Computed values

When the recoil ejection of Au from the surface of clean (111) surface of gold (single trajectory, 4.587 eV recoil of the topmost Au atom along the outward surface normal, 9 Au–Au bonds to the substrate, cell area 0.87 nm², T = 0 K) is calculated with r2SCAN molecular dynamics, the elevation of Au relative to its starting height at an elapsed time of 252.41 fs is 3.52 angstrom and the elevation of Au relative to its starting height at an elapsed time of 330.41 fs is 4.01 angstrom.